Computed values

With LAK on r2SCAN geometries, we obtain for an O atom (bonded to 3 In and 1 Zn; 3.96 Å from the defect) at an O vacancy holding two H (charge 0; as two H on metals; the missing O was bonded to 2 In and 1 Ga; nearest metals Ga at 1.8 Å, In at 2.1 Å, Zn at 3.0 Å, In at 3.2 Å and Zn at 3.4 Å) in amorphous In-Ga-Zn-O (In:Ga:Zn = 5:1:6) (remark: such values missed their lab check; a learned potential made the glass; includes a lasting rearrangement of the glass) an oxygen-17 quadrupolar coupling C_Q of -2.81 MHz.

Calculations on an O atom (bonded to 1 In, 1 Ga and 1 Zn at 1.81 to 2.09 Å) in amorphous In-Ga-Zn oxide (In:Ga:Zn = 2:1:1) (defect-free, quenched sample 2) with r2SCAN with semicore states (remark: such values missed their lab check; a learned potential made the glass) yield an oxygen-17 quadrupolar coupling C_Q of 5.87 MHz.

Calculations on an O atom (neighbours In at 2.15 Å (which has 6 O), In at 2.18 Å (5 O), In at 2.24 Å (4 O), In at 2.42 Å (5 O); 2.91 Å from the defect) at an O vacancy holding one H (charge +1; as H on metal; the missing O was bonded to 3 In; nearest metals In at 1.9 Å, In at 2.0 Å, In at 2.9 Å, In at 3.6 Å and In at 3.7 Å) in amorphous In2O3 with LAK on r2SCAN geometries (remark: such values missed their lab check; a learned potential made the glass; the sign means little, as η is near 1) yield an oxygen-17 quadrupolar coupling C_Q of -1.52 MHz and a quadrupolar asymmetry of 0.97.

Calculations on an O atom (bonded to 3 Ga; 2.33 Å from the defect) at interstitial H (charge +1; as a hydroxyl; nearest metals Ga at 2.5 Å, Zn at 2.6 Å, Ga at 2.8 Å, Ga at 3.4 Å and Zn at 3.5 Å) in amorphous Ga-Zn oxide (Ga:Zn = 5:1) with LAK on r2SCAN geometries (remark: such values missed their lab check; a learned potential made the glass; includes a lasting rearrangement of the glass) yield an oxygen-17 quadrupolar coupling C_Q of 2.61 MHz.

Calculations on an O atom (bonded to 4 In; 2.67 Å from the defect) at an O vacancy (charge +2; the missing O was bonded to 3 In and 1 Ga; nearest metals Ga at 2.1 Å, In at 2.5 Å, In at 2.5 Å, In at 2.6 Å and Zn at 2.8 Å) in amorphous In-Ga-Zn oxide (In:Ga:Zn = 4:1:1) with LAK on r2SCAN geometries (remark: such values missed their lab check; a learned potential made the glass) yield an oxygen-17 quadrupolar coupling C_Q of 2.05 MHz.

With r²SCAN, we obtain for an O atom (bonded to 2 In and 2 Zn at 1.91 to 2.50 Å) in amorphous In-Ga-Zn-O (In:Ga:Zn = 5:1:3) (undefected host, quenched structure no. 4) (remark: such values missed their lab check; a learned potential made the glass) an oxygen-17 quadrupolar coupling C_Q of -2.67 MHz and a quadrupolar asymmetry of 0.59.

With HSE06 on r2SCAN geometries, we obtain for an O atom (bonded to 3 Ga; 3.01 Å from the defect) at interstitial H (charge +1; as a hydroxyl; nearest metals Ga at 2.3 Å, Ga at 2.6 Å, Ga at 2.7 Å, Ga at 2.8 Å and Ga at 2.9 Å) in amorphous Ga2O3 (remark: such values missed their lab check; a learned potential made the glass; includes a lasting rearrangement of the glass) an oxygen-17 quadrupolar coupling C_Q of 6.35 MHz.

Calculations on an O atom (bonded to 3 In and 1 Zn; 2.99 Å from the defect) at interstitial H (charge -1; as a hydroxyl; nearest metals Zn at 2.5 Å, Zn at 2.6 Å, In at 2.7 Å, In at 2.9 Å and Zn at 2.9 Å) in amorphous In-Ga-Zn-O (In:Ga:Zn = 2:1:3) with r²SCAN (remark: such values missed their lab check; a learned potential made the glass; it may ionize in a larger cell; metals trap two of the electrons, and in HSE06 such forms are almost never as stable as charge +1) yield an oxygen-17 quadrupolar coupling C_Q of -2.45 MHz and a quadrupolar asymmetry of 0.77.

Calculations on an O atom (bonded to 1 In and 2 Ga; 2.51 Å from the defect) at an O vacancy (charge +2; the missing O was bonded to 3 In; nearest metals In at 1.9 Å, In at 2.3 Å, In at 2.4 Å, In at 3.1 Å and Ga at 3.2 Å) in amorphous In-Ga oxide (In:Ga = 1:1) with r²SCAN (remark: such values missed their lab check; a learned potential made the glass) yield an oxygen-17 quadrupolar coupling C_Q of 4.00 MHz and a quadrupolar asymmetry of 0.15.

Calculations on an O atom (of a hydroxyl; neighbours Zn at 2.05 Å (which has 5 O), In at 2.24 Å (6 O), Zn at 2.24 Å (4 O); H at 0.972 Å; 0.97 Å from the defect) at interstitial H (charge -1; as a hydroxyl; nearest metals Zn at 2.5 Å, In at 2.6 Å, Zn at 2.6 Å, Zn at 2.9 Å and Zn at 3.0 Å) in amorphous In-Ga-Zn-O (In:Ga:Zn = 1:1:2) with r²SCAN (remark: such values missed their lab check; a learned potential made the glass; it may ionize in a larger cell; metals trap two of the electrons, and in HSE06 such forms are almost never as stable as charge +1; includes a lasting rearrangement of the glass) yield an oxygen-17 quadrupolar coupling C_Q of -5.83 MHz and a quadrupolar asymmetry of 0.18.

Calculations on an O atom (bonded to 2 In and 1 Ga; 2.74 Å from the defect) at interstitial H (charge -1; as H on metal; nearest metals Zn at 1.8 Å, In at 1.8 Å, Ga at 2.5 Å, Ga at 3.1 Å and In at 3.2 Å) in amorphous In-Ga-Zn oxide (In:Ga:Zn = 2:2:1) with LAK on r2SCAN geometries (remark: such values missed their lab check; a learned potential made the glass; usually not the lowest form at this charge) yield an oxygen-17 quadrupolar coupling C_Q of 4.28 MHz.

Calculations on an O atom (bonded to 4 Zn; 3.42 Å from the defect) at an O vacancy (charge +2; the missing O was bonded to 1 In, 1 Ga and 2 Zn; nearest metals Zn at 1.7 Å, Zn at 2.1 Å, Ga at 2.3 Å, In at 2.7 Å and Zn at 3.1 Å) in amorphous In-Ga-Zn-O (In:Ga:Zn = 1:1:4) with r²SCAN (remark: such values missed their lab check; a learned potential made the glass) yield an oxygen-17 quadrupolar coupling C_Q of 2.53 MHz and a quadrupolar asymmetry of 0.65.